DFT results

compound; case; theory; remark; result
5-layer stack of WS2 in AbA BcB CbC BaB AcA stacking; sites lettered from the bottom, anions in capitals; r2SCAN+rVV10; not checked against measurements; "conduction band edge E_c at 0.53 of the Γ–K distance from the zone center, relative to the vacuum level on the upper side -4.176 eV; share of the CBM partial charge density in layer 1 from the bottom 16 %; share of the CBM partial charge density in layer 2 from the bottom 34 %; share of the CBM partial charge density in layer 3 from the bottom 35 %; share of the CBM partial charge density in layer 4 from the bottom 12 %; share of the CBM partial charge density in layer 5 from the bottom 2 %"
clean Ru(0001); "reaction [C2H5O]* + Hf(OtBu)4 → OtBu* + [C2H5O]Hf(OtBu)3 (Hf(OtBu)4 = tetrakis(tert-butoxo)hafnium) at a full inhibitor layer of ethanol (bound by EtOH → C2H5O* + ½ H2; 5.7 per nm²), 1.57 nm² cell, gas at 10 Pa"; transition-state theory on optB88-vdW//r2SCAN+rVV10; "not checked against measurements; from a constrained structure, not a true saddle; with estimated vibrations"; log10 of the first-order rate constant for reaction of the adsorbed species, in s⁻¹, at 250 °C -24.1
wurtzite Al₀.₆₇Sc₀.₃₃N alloyed with Lu at 4.17% of the cation sites; stress-free, one quasi-random Al30Sc16Lu2N48 cell, lowest unconstrained path found for polarization reversal in 48 formula units; HSE06 on r2SCAN+rVV10 geometries; -; theoretical bandgap (at the transition state) 4.03 eV
β-Si₃N₄(0001) with 6.0 OH/nm² and 6.0 NH/nm²; reaction O-H* + MoCp2H2 → O-MoH(C5H5)2* + H2 (MoCp2H2 = bis(cyclopentadienyl)dihydridomolybdenum), 1.50 nm² cell; HSE06-D3(BJ)//r2SCAN+rVV10; "r2SCAN+rVV10 missed its lab check on barriers; the slab has a lower form"; "barrier height measured from the adsorbed state 1.82 eV; ΔE‡ relative to the separated reactants 0.89 eV"
the reaction SiFI2* → SiI2* + F* on Co/Si-terminated CoSi(100); -; harmonic transition-state theory on r2SCAN+rVV10//rev-vdW-DF2; "the same calculation in rev-vdW-DF2 missed its lab check on barriers; the slab's lower magnetic state isn't used"; "log10(k_f/s⁻¹) at 200 °C -5.2; log10(k_f/s⁻¹) at 300 °C -2.0; log10(k_f/s⁻¹) at 400 °C 0.2; log10 of the backward rate constant in site⁻¹ s⁻¹ at 300 °C and unit coverages -1.4"
Cl on N's site in a stack of amorphous HfO2 between TiN(001) electrodes with 5.2 more O per nm²; in the electrode's outer plane at interface 1, at a site bonded to 1 Hf + 5 Ti, 8.6×10¹³ per cm²; hybrid DFT (HSE06); "one site in one model; includes another atom's leaving its site"; Q_Bader(Cl) -0.76 e
gas-phase reaction SnH3Cl → SnH2 + HCl; -; ωB97M-V//PBE0-D3(BJ); not checked against measurements; "single-step enthalpy barrier at 298 K 206.8 kJ/mol; one-step activation free energy at 298 K and 1 bar 203 kJ/mol; one-step activation free energy at 500 K and 1 bar 200 kJ/mol; one-step activation free energy at 700 K and 1 bar 198 kJ/mol"
the gas-phase dissociation AsFCl → AsF + Cl; -; B2GP-PLYP-D3(BJ)//ωB97X-D3(BJ); not checked against measurements; D_0 3.24 eV